At the r²SCAN level, Zr2NbMoC3 (space group R3m, rhombohedral) shows a N(E) within ~0.2 eV of E_F of 0.464 states/eV per atom. At the WC level, CsRbHCl (space group R3m, rhombohedral) (remark: without LO-TO splitting) shows a highest phonon wavenumber at q = 0 (without LO–TO splitting) of 548 cm^-1. At the HSE level, LiBaGaBi2 (space group I-4m2, tetragonal) shows a N(E) within ~0.2 eV of E_F of 0.052 states/eV per atom. According to SevenNet-0 (machine-learned potential), Ag2ZnPbSe4 (space group I-4) (remark: without LO-TO splitting) has a highest phonon wavenumber at q = 0 (without LO–TO splitting) of 178 cm^-1.